Simulation summary

compound & symmetry & theory & volume [Å³ per atom] \\
\hline
triclinic CsSnSeS$_2$ & P$\bar{1}$ & r²SCAN+rVV10 & 31.1 \\
rhombohedral CsLaSeS & R3m & r²SCAN+rVV10 & 34.0 \\